DFT results

Q: What does r2SCAN give for RuAg7 [No. 139]?
A: The formation energy is 0.25 eV/atom.

Task: estimate the PET-MAD-S 1.6+D3(BJ) (machine-learned potential) result for CH4N2O [P21212] (at 1 GPa).
Answer: lowest optical phonon at the zone centre (negative if imaginary) 58.88 cm⁻¹

Q: What does SevenNet-0 (machine-learned potential) give for Mg2Cu4SiGeS6Se2 [No. 8]?
A: The volume is 20.1 Å³/atom.

Task: estimate the PET-OMAD-S (machine-learned potential) result for chalcopyrite AgInS2 [I-42d] (+1.5% biaxial strain in the (001) plane).
Answer: energy relative to the unstrained cell 1.354 meV/atom and mean in-plane stress, positive in tension 0.611 GPa

Task: estimate the r²SCAN+rVV10 result for NiTa2Cl12 [No. 2] ([100] axis strained uniaxially by -1.2%) (remark: doubtful).
Answer: mean electron effective mass 3.90 m_e

Q: What does SevenNet-l3i5+D3(BJ) (machine-learned potential) give for Y2ScGaO6 [No. 148]?
A: The shear modulus (Hill average) is 62.55 GPa, the Young's modulus (Hill average) is 162.8 GPa, the elastic constant C11 is 302.1 GPa, the elastic constant C12 is 141.8 GPa, the elastic constant C13 is 59.19 GPa and the elastic constant C33 is 178.0 GPa.

Q: What does r2SCAN give for TaAg2Al5 [I4/mmm]?
A: The density is 6.785 g/cm³, the mean distance to the nearest neighbour is 2.711 Å, the lattice constant a is 3.878 Å, the lattice constant c is 17.30 Å and the mean distance from the Ag site to its 12 nearest neighbours is 2.925 Å.

Task: estimate the HSE06+D3 result for C12H4N2O2 [P-1].
Answer: calculated smallest direct gap 1.176 eV

Q: What does vdW-DF-cx give for MoWCoAl6 [No. 3]?
A: The density of states within about 0.2 eV of the Fermi level is 0.526 states/eV per atom.

Q: What does LDA give for TiFe2Si3 [Cmmm]?
A: The bulk modulus is 180 GPa.

Q: What does MACE-MPA-0 (machine-learned potential) give for V2CrP6 [No. 191] (remark: doubtful: it relaxed to a cell whose proportions differ from the given one's by over 8%; without LO-TO splitting)?
A: The highest zone-center phonon frequency is 335 cm-1.

Task: estimate the HSE06 result for NbAu2Co [No. 123] (remark: doubtful: the cell isn't fully relaxed).
Answer: formation energy 0.09 eV/atom